DFT results

[r²SCAN] H2KO4P (Cc): number of electrons in occupied 3p states per K atom = 6.0, occupied K 3p band center relative to the valence band maximum = -10.75 eV, number of electrons in occupied 1s states per H atom = 0.4, occupied H 1s band center relative to the valence band maximum = -7.33 eV, number of electrons in occupied 3p states per P atom = 1.1, occupied P 3p band center relative to the valence band maximum = -4.89 eV
[r²SCAN] La2PtCu3 (Pmm2): interband imaginary permittivity ε″ at 3 eV = 12, interband imaginary permittivity ε″ at 5 eV = 5.9
[r²SCAN] C7H5LaO7S (P-1): r²SCAN bandgap excluding SOC = 3.43 eV
[r²SCAN+rVV10] Sr2SnGeSe5 (Cmc21): number of electrons in occupied 5s states per Sn atom = 1.8, Sn 5s-band center vs. EF (occupied states) = -5.71 eV, number of electrons in occupied 5p states per Sn atom = 1.8, number of electrons in occupied 4s states per Ge atom = 1.4, Ge 4s-band center vs. EF (occupied states) = -9.71 eV, number of electrons in occupied 4p states per Ge atom = 2.3